Simulation summary

We ran HSE06 on the (010) surface of Ga3PAs2 [Cc] (11.8 Å film) and found that its calculated direct band gap is 2.059 eV.

When InTi3 [Pm-3n] is calculated with r2SCAN+SOC, the D(E) averaged from about 0.4 eV below to about 0.4 eV above E_F is 1.341 states/eV per atom.

When a substitutional Nb impurity at the Sc site (site 2 of 2) in As5GeSc8 [I-4] (1 in 16) is calculated with HSE06, the D(E) averaged from about 0.4 eV below to about 0.4 eV above E_F is 0.627 states/eV per atom.

When the (11-20) surface of TiVInC [P63mc] (7.6 Å film) is calculated with BEEF-vdW, the electron work function is 3.90 eV.

We ran r²SCAN on Li5PbNb2O8 [P2] (close pair) (remark: doubtful: a label or description may not fit the structure that was computed) and found that its binding energy E_b of the defect pair (negative for attraction) is -2.183 eV.

We ran HSE06 on a substitutional Li impurity at the Mg site in Ag3AuMg [C2/c] (1 in 6) and found that its D(E) averaged from about 0.4 eV below to about 0.4 eV above E_F is 0.229 states/eV per atom.

We ran r²SCAN on IrLaZn [P-62m] and found that its unit-cell edge length a is 7.298 Å, its unit cell dimension c is 4.068 Å, its crystal density is 10.53 g/cc, its average nearest-neighbor distance ⟨d_NN⟩ is 2.811 Å and its mean bond length at the Ir site for 6-fold coordination is 2.838 Å.

When AuGaTe3 [P-1] is calculated with PET-OMat-S+D3(BJ) (machine-learned potential), the G_H is 13.96 GPa, the isotropic Young's modulus in the Voigt–Reuss–Hill (VRH) scheme is 36.36 GPa, the Poisson's ratio (Voigt–Reuss–Hill average) is 0.302, the longitudinal sound velocity v_l (polycrystalline) is 2.541 km/s, the v_t (polycrystal) is 1.354 km/s and the Θ_D (elastic) is 147.7 K.

When Ru5Rh [Cm] is calculated with HSE06, the calculated bandgap energy is 0.00 eV.

We ran r²SCAN on the O6RuTeTl (11-20) surface [P312] (5.3 Å film) and found that its net magnetization is 0.08 μB per atom.

When a substitutional Cd impurity at the Ga site (4-fold site) in ordered Mg0.5Zn0.5Ga2O4 [C2/m] (1 in 8) is calculated with SevenNet-l3i5 (machine-learned potential), the substitution energy is 3.62 eV.

When MnIrCl6 [C2] is calculated with PBEsol+DMFT, the maximum long-time d-shell magnetic moment in the paramagnetic phase is 4.644 μ_B and the max. instantaneous d moment is 4.685 μ_B.

When CGe8Sn [Cm] is calculated with mBEEF (remark: doubtful: it includes the strain energy of another functional's geometry), the formation energy is 0.26 eV per atom.

We ran MACE-MPA-0 (machine-learned potential) on a substitutional Sb impurity at the Fe site in Al3Fe2Si [Fd-3m] (1 in 8) and found that its substitution energy is 3.63 eV.

We ran mBEEF on a substitutional Mn impurity at the Ti site in C2In2TiV3 [P3m1] (1 in 4) (remark: doubtful) and found that its D(E) averaged from about 0.4 eV below to about 0.4 eV above E_F is 0.572 states/eV per atom, its spin polarization near E_F is -0.46 %, its total spin magnetic moment of the cell is 3.735 μ_B and its highest spin magnetic moment among all atomic sites is 3.000 μ_B.

We ran r2SCAN+rVV10 on a neutral Mn monovacancy in MnSe3V [Pm] (30-atom cell) (remark: doubtful: the cells may be in different spin or electronic states, so their differences needn't come from the stated change) and found that its D(E) averaged from about 0.4 eV below to about 0.4 eV above E_F is 0.471 states/eV per atom, its spin polarization near E_F is 19.10 % and its total spin magnetic moment of the cell is 5.741 μ_B.